Simulation summary

compound & symmetry & theory & enthalpy of formation [eV atom⁻¹] \\
\hline
BeCd2S3 & Cmc21 & GGA-PBEsol & -0.78 \\